DFT results

Crystal & Space group & System & Method & Result \\
\hline
Al2S2IBr & Cm & +3.6% shear strain between [010] and [100] & rVV10 & strain energy 0.976 meV per atom; shearing stress (τ) 0.310 GPa \\
ScAuSe$_{2}$ & R3m & - & r²SCAN & electron effective mass 0.44 m_e \\
NbPdGa & P$\bar{6}$m2 & - & PET-OMat-S (machine-learned potential) & elastic constant C$_{44}$ 71.45 GPa; Poisson's ratio (Voigt–Reuss–Hill average) 0.310; longitudinal acoustic velocity (polycrystalline average) 5.288 km/s; speed of sound (shear waves, polycrystal) 2.777 km/s; θ$_{D}$ from elastic constants 366.4 K \\
HfZnGa$_{2}$ & C2/m & - & r²SCAN & DOS near E$_{F}$ (about ±0.4 eV) 0.252 states/eV per atom \\